rev-vdW-DF2 gives scission of surface-bound Mo(CO)6 into surface-bound Mo(CO)5 and CO on Mo(321) predosed with H to 10.8 atoms/nm² (1.67 nm² cell) (remark: the saddle has no imaginary mode on a rigid slab) a Mo–C distance in the transition state, breaking bond of 2.56 Å, a net charge on the adsorbate at the saddle point (Bader partitioning) of -3.42 e and a ZPE(TS) − ZPE(reactant state) of -0.01 eV.